wurtzite AlN (P63mc), Pt on Al's site, charge +2, spin 1/2, about Cs symmetry, nucleus: N with 3 Al at 1.90 to 1.95 Å and 1 Pt at 1.97 Å, 1.97 Å from the atom with the most spin, mean of 2 alike | HSE06 hybrid DFT | nitrogen-14 hyperfine interaction tensor eigenvalue closest to zero: -0.83 MHz | ¹⁴N A-tensor eigenvalue of intermediate magnitude: 1.20 MHz | largest-magnitude principal component of the nitrogen-14 hyperfine interaction: 33.0 MHz | core spin-polarisation contribution to the ¹⁴N Fermi contact term: -9.95 MHz